DFT results

| Compound | Space group | Case | Theory | Remark | Surface energy per unit area [J m-2] |
|---|---|---|---|---|---|
| ScGa2AlO6 (001) | C2/c, No. 15 | 7.7 Å thick layer | r²SCAN+rVV10 | - | 1.8 |
| Ag3Cu4 (11-20) | R-3m, No. 166 | 4.1 Å thick layer | PBEsol | - | 1.4 |
| Y3CuAl3Si2 (10-10) | P-62m, No. 189 | 11.9 Å thick layer | r²SCAN+SOC | - | 1.3 |
| Mg2LaY2 (001) | Cmcm, No. 63 | 5.5 Å thick layer | vdW-DF-C09 | doubtful: it includes the strain energy of another functional's geometry | 1.1 |
| Mg2YGa4 (001) | C2/c, No. 15 | 14.4 Å thick layer | BEEF-vdW | doubtful: it includes the strain energy of another functional's geometry | 0.9 |
| Mg4Rh5Zn | P4/mmm | (110) surface, 8.7 Å film | rev-vdW-DF2 | doubtful: it includes the strain energy of another functional's geometry | 1.7 |
| V4W5 | C2/m | (001) surface, 6.5 Å film | r²SCAN | - | 3.9 |
| LaHfRh2 (110) | P4/mmm, No. 123 | 6.9 Å thick layer | HSE06 | doubtful: it includes the strain energy of another functional's geometry | 1.1 |
| CoVO4 (100) | C2/m, No. 12 | 16.6 Å thick layer | r²SCAN | - | 1.1 |
| AgHg2InS4 | Cm | (010) surface, 10.3 Å film | HSE06 | doubtful: it includes the strain energy of another functional's geometry | 0.2 |
| AlHfNbO6 | P42nm | (100) surface, 7.0 Å film | PBEsol | - | 1.3 |
| ordered Ga0.6Al0.4As0.8Sb0.2 (010) | Cm, No. 8 | 6.1 Å thick layer | PBEsol | - | 0.7 |
| GaAlNSb | Cc | (010) surface, 7.5 Å film | MS1 | doubtful: it includes the strain energy of another functional's geometry | 0.6 |
| Ta2MoN3 (110) | Pmc21, No. 26 | 8.2 Å thick layer | HSE06 | doubtful: it includes the strain energy of another functional's geometry | 2.3 |
| Ti2HgBr4 (010) | C2/m, No. 12 | 6.9 Å thick layer | PBEsol | - | 0.3 |
| Fe5AlSi4 | P4/mmm | (110) surface, 7.8 Å film | r²SCAN | doubtful: it includes the strain energy of another functional's geometry | 2.3 |
| SrPb2F6 (001) | Immm, No. 71 | 18.6 Å thick layer | SevenNet-l3i5+D3(BJ) (machine-learned potential) | - | 0.5 |
| ordered Mg0.4Cd0.6Te (100) | I-4m2, No. 119 | 6.9 Å thick layer | MACE-MPA-0 (machine-learned potential) | - | 0.2 |
| Hf3Si2 (101) | P4/mbm, No. 127 | 4.8 Å thick layer | CHGNet 0.3.0 (machine-learned potential) | - | 1.7 |
| IrIn2 (101) | I4/mcm, No. 140 | 4.3 Å thick layer | r²SCAN | - | 0.9 |
| HgSnSe | P3m1 | (11-20) surface, 6.2 Å film | HSE06 | - | 0.1 |
| Ti4Fe (100) | I4/m, No. 87 | 14.1 Å thick layer | r²SCAN | - | 2.4 |
| ScHfAu4 | P4/mmm | (110) surface, 5.0 Å film | HSE06 | doubtful: it includes the strain energy of another functional's geometry | 1.2 |
| Ag2CuAl2 (10-11) | R-3m, No. 166 | 9.9 Å thick layer | MACE-MPA-0 (machine-learned potential) | doubtful: the cells may differ in a second way, such as a distortion that only some of them made, so their differences needn't come from the stated change | 0.9 |
| CaAuAs (11-20) | P-6m2, No. 187 | 19.5 Å thick layer | PBEsol | - | 0.9 |
| HfV6Sn6 (10-11) | P6/mmm, No. 191 | 12.4 Å thick layer | optB88-vdW | doubtful: it includes the strain energy of another functional's geometry | 1.3 |
| ZrIrAs (100) | Imm2, No. 44 | 4.1 Å thick layer | r²SCAN+rVV10 | doubtful: it includes the strain energy of another functional's geometry | 1.9 |
| Sr2CoPtO6 (100) | I4/m, No. 87 | 5.2 Å thick layer | MACE-MPA-0 (machine-learned potential) | - | 0.7 |
| Fe2PtPdNi2 (110) | P4/mmm, No. 123 | 3.7 Å thick layer | HISS | doubtful: it includes the strain energy of another functional's geometry | 1.6 |
| ZrTiN | Pmmn | (100) surface, 9.5 Å film | rMS-RPBEl | doubtful: it includes the strain energy of another functional's geometry | 2.3 |
| MgAgP | F-43m | (110) surface, 6.4 Å film | PET-OMat-S (machine-learned potential) | - | 0.7 |
| CaLaCo4Ge4 (101) | P4/mmm, No. 123 | 11.1 Å thick layer | PBEsol | - | 1.6 |